the conversion of Ir(acac)(CO)2 to IrH(acac)Br(CO)2 by vapor-phase oxidative addition of HBr (acac: acetylacetonate) was studied in transition-state theory with Eckart tunneling on ωB97M-V//ωB97X-D3(BJ) (remark: this method missed its lab check on rates; may be far slower at low pressure), where its log10 of the bimolecular rate constant in cm³/(molecule·s) at 100 °C (high-pressure limit) equals -20.9, its log10 of the bimolecular rate constant in cm³/(molecule·s) at 200 °C (high-pressure limit) equals -19.3, its log10 of the bimolecular rate constant in cm³/(molecule·s) at 300 °C (high-pressure limit) equals -18.2 and its log10 of the bimolecular rate constant in cm³/(molecule·s) at 400 °C (high-pressure limit) equals -17.5.

Within RPA@PBEsol//r2SCAN+rVV10, the reaction O(surface) + H2S(g) → S(surface) + H2O(g) on initially bare rutile SnO2(110), after replacing 2.3 O per nm² by S (1.29 nm² cell) (remark: not checked against measurements; sensitive to the slab's thickness) is found to have an integral reaction energy at this coverage, averaged from zero coverage of -0.61 eV.

a shorted parallel-plate capacitor made of (0001)-oriented WZ Ga0.67Sc0.33N and (111)-oriented, silicon-terminated CoSi2 electrodes (8 cation planes thick, ordered alloy with zigzag chains of the rarer cation, fluorite-type CoSi2 strained to fit the film, abrupt single-domain model) was studied in PBEsol with a finer k-mesh on r2SCAN+rVV10 geometries (remark: the same calculation in r2SCAN+rVV10 missed its lab check; includes any change in the interface's bonding), where its change in electron Schottky barrier height on polarization reversal (P away from minus toward the electrode) equals -0.57 eV.

Within r2SCAN on HSE06 geometries, an Al–Cl defect pair (Al_{Zr}–Cl_{O}) in baddeleyite (ZrO2) (charge +1, spin 1/2, on the O site with 3 Zr at a mean 2.09 Å, about C1 symmetry, nucleus: Al with 5 O at 1.81 to 2.04 Å and 1 Cl at 2.31 Å, part of the defect, 3.16 Å from the atom with the most spin) (remark: this charge is never the stable one; the isotropic part lacks core polarization) is found to have an a_iso(²⁷Al) of 0.80 MHz and a ²⁷Al anisotropic hyperfine constant b (A∥ = a + 2b) of 0.52 MHz.